First-principles data

At the PBEsol on r2SCAN geometries level, Al migration by the interstitial mechanism in W2C (P-31m) (remark: not checked against measurements) shows an activation energy for migration within the (001) plane of 1.09 eV, an E_m (3D) of 2.43 eV and a formation energy of the highest transition state for Al migration, referenced to bulk Al of 5.72 eV.

At the r²SCAN level, Mn migration by the interstitial mechanism in HfO2 (Pca21) (path: the lowest for long-range travel along one line, charge 0) (remark: a change of spin could lower the barrier; not checked against measurements) shows an E_mig of 2.20 eV.

According to GGA-PBEsol, Hf on Si's site paired with one Si vacancy in HfSi2 (Cmcm, No. 63) (remark: the same calculation in r2SCAN missed its lab check on diffusion in compounds) has an E_m (∥ a) of 1.61 eV, an activation energy for diffusion along a (formation + migration), stoichiometric crystal at 300 °C of 5.46 eV, a migration energy along a, referenced to the lowest-energy metastable state on the migration path of 1.22 eV, an activation energy for migration along [010] of 2.15 eV, an activation energy for diffusion along b (formation + migration), stoichiometric crystal at 300 °C of 6.00 eV and a migration energy along the c axis of 1.34 eV.

According to GGA-PBEsol, an Cu adatom on the (210) surface of fcc Cu (supercell enlarged to 180 sites, unreconstructed) (remark: the same calculation in r2SCAN missed its lab check; this ideal face wouldn't be stable in equilibrium) has a migration barrier along [001] of 0.76 eV and a migration energy barrier transverse to [001] of 0.91 eV.

According to RPBE on r2SCAN geometries, aluminum diffusion via vacancies in MoP (P-6m2, No. 187) (occupying the P lattice site, associated with a missing P atom) (remark: not checked against measurements; activation energies built on it missed their lab check) has an activation energy for migration within the (001) plane of 1.82 eV, an E_m (3D), upper bound of 4.49 eV and an E_saddle,max (solute hops) − E_min (solute–vacancy pair) of 1.24 eV.

At the r²SCAN level, diffusion of oxygen-site sulfur via oxygen vacancies in monoclinic ZrO2 (P21/c, No. 14) (path: the lowest for long-range travel within one plane, charge +2) (remark: not checked against measurements) shows an E_mig of 2.36 eV.

According to PBEsol on r2SCAN geometries, titanium diffusion via vacancies in TaC (Fm-3m, No. 225) (occupying the Ta lattice site, associated with a missing Ta atom) (remark: not checked against measurements; activation energies built on it missed their lab check) has an E_m (3D) of 5.63 eV and an E_saddle,max (solute hops) − E_min (solute–vacancy pair) of 4.74 eV.

According to r²SCAN, diffusion of the Si self-interstitial along the coherent interface of C54 TiSi2(001) with O-terminated α-quartz SiO2(0001) (matched at 1:1 surface cells, rotated by 0.1°, SiO2 strained by -2.9% and -3.4%, with a the shortest axis and c the longest) (remark: this method missed its lab check; an idealized interface; metastable, as the host can rebuild around the defect) has a migration barrier along [110] of 1.26 eV, an E_a for in-plane migration perpendicular to [110] of 1.26 eV, an excess migration barrier over bulk for the easiest direction of 1.20 eV and a migration barrier in the easiest direction minus the bulk's, plus the segregation energy of -0.37 eV.

At the r²SCAN level, Co migration by the vacancy mechanism in Ti2AlC (P63/mmc) (on Al's site, paired with a vacancy of Al) (remark: not checked against measurements; a lower path may be missing; activation energies built on it missed their lab check) shows an activation energy for migration within the (001) plane of 0.93 eV and an E_saddle,max (solute hops) − E_min (solute–vacancy pair) of 0.47 eV.

At the PBEsol on r2SCAN geometries level, Au migration by the vacancy mechanism in RuAl (Pm-3m) (on Ru's site, paired with a vacancy of Ru) (remark: not checked against measurements; an upper bound; activation energies built on it missed their lab check) shows an E_m (3D) of 2.55 eV and an E_saddle,max (solute hops) − E_min (solute–vacancy pair) of 2.11 eV.

At the r²SCAN level, diffusion of indium-site germanium via indium vacancies in InP (path: the lowest for long-range travel, charge -2) shows an E_mig of 2.58 eV.

At the RPBE level, diffusion of nickel-site niobium via nickel vacancies in MnP-type NiSi (path: the lowest for long-range travel along one line) (remark: not checked against measurements) shows an E_mig of 1.72 eV.

At the r²SCAN level, ruthenium diffusion via vacancies in HfN (Fm-3m, No. 225) (occupying the Hf lattice site, associated with a missing Hf atom) (remark: not checked against measurements; a lower path may be missing; activation energies built on it missed their lab check) shows an E_m (3D) of 2.71 eV and an E_saddle,max (solute hops) − E_min (solute–vacancy pair) of 2.71 eV.

According to RPBE, Ni vacancy in Ni3Si (Pm-3m) (remark: the same calculation in r2SCAN missed its lab check on diffusion in compounds; uses lower magnetic states in which it wasn't relaxed) has an E_mig of 0.97 eV and a diffusion activation energy Q, E_f + E_m, stoichiometric composition at 300 °C of 2.30 eV.

At the RPBE level, Sn migration by the vacancy mechanism in hcp Ru (P63/mmc) (path: the lowest for long-range travel, on Ru's site, paired with a vacancy of Ru) shows an E_mig of 2.42 eV.

At the PBEsol on r2SCAN geometries level, lanthanum diffusion via vacancies in WSi2 (I4/mmm, No. 139) (occupying the Si lattice site, associated with a missing Si atom) (remark: not checked against measurements; an upper bound; activation energies built on it missed their lab check) shows an activation energy for migration within the (001) plane of 2.09 eV and an E_m (3D), upper bound of 3.16 eV.